DFT results

compound  method  remark  Al-H distance in the transition state (breaking bond) [Å]  magnitude of the transition state's imaginary frequency (rigid slab) [cm-1]  net Bader charge on the adsorbate in the transition state [e]  zero-point correction to the forward barrier [eV]
dissociation of adsorbed AlH into adsorbed Al and H on Ir(111)  rev-vdW-DF2  an earlier saddle may be higher  2.77  383  1.30  -0.03
elementary step AlHCl* → AlCl* + H* at the Al/Ni-terminated (110) surface of NiAl  rev-vdW-DF2  -  2.44  319  0.37  -0.05